1. monoclinic Hf3Co4Ni2Si6 (C2/m): PBE (remark: doubtful: it includes the strain energy of another functional's geometry) energy difference ΔE with respect to the F222 ordered configuration -3.040 meV/atom